Computed values

formula  space group  system  theory  remark  result
Co2AlSi2  P-3m1  -  HSE06  -  electronic density of states near the Fermi level (within about 0.4 eV) 0.230 states/eV per atom
alpha-PbO2  Pbcn  Gd substituting for Pb, 1 in 8  PBEsol  -  net spin magnetisation per cell 6 Bohr magnetons; largest single-site spin moment (m_max) 6.757 Bohr magnetons
GeSb2SeTe3  Pm, #6  two-dimensional crystal, 2 layers  LDA  doubtful  work function Φ 5.53 eV
(110)-oriented Au2GaSb surface  I-42d, #122  8.0 Å film  PBEsol  -  electronic density of states near the Fermi level (within about 0.2 eV) 0.454 states/eV per atom
(10-10)-oriented ScO surface  R-3m, #166  9.5 Å film  PBEsol  -  work function Φ 3.23 eV
(100)-oriented NaO2Cl surface  C2/c, #15  5.8 Å film  r2SCAN  -  electron affinity 1.96 eV
BaSr5O6  C2/m  (010) surface, 16.5 Å film  PBEsol  -  electron affinity 1.37 eV
(11-20)-oriented BaTiF6 surface  R-3m, #166  3.7 Å film  r2SCAN  -  ionization potential 9.37 eV
(001)-oriented Hf2CuSi4 surface  Cmcm, #63  5.5 Å film  r2SCAN  doubtful: it includes the strain energy of another functional's geometry  E_surf 1.98 J m-2
Cd2HgSe2Te  Imm2, #44  S replacing Te, 1 in 5  HSE06  doubtful: it includes the strain energy of another functional's geometry  energy of substitution -0.18 eV
Ba3HfFe2O9  P-3m1, #164  neutral O vacancy (next to 2 Fe), 30-atom cell, from the pure elements  r2SCAN  -  E_f 1.38 eV
TiSi2NbC4  P3m1  neutral C vacancy (next to 1 Si and 3 Ti), 32-atom cell  HSE06  -  electronic density of states near the Fermi level (within about 0.4 eV) 0.188 states/eV per atom
AlIn2Sb3  Imm2  -  PBEsol  -  electronic density of states near the Fermi level (within about 0.4 eV) 0.348 states/eV per atom; energy of mixing ΔE_mix (reference states: InSb and AlSb, both in space group Cmcm) 21.39 meV atom⁻¹
Fe3Co4NiB4  Cmm2, #35  neutral antisite Ni on the Co sublattice (next to 4 B, 3 Co, 5 Fe and 3 Ni), 36-atom cell, from the pure elements  HSE06  doubtful: it includes the strain energy of another functional's geometry  E_f -0.06 eV
stannite-type CuMn2InSe4  -  Cr replacing Mn, 1 in 8  r2SCAN  -  net spin magnetisation per cell 1 Bohr magnetons; largest single-site spin moment (m_max) 4.364 Bohr magnetons
HfMoGe  Pnma, #62  -  PBEsol  -  electronic density of states near the Fermi level (within about 0.4 eV) 0.465 states/eV per atom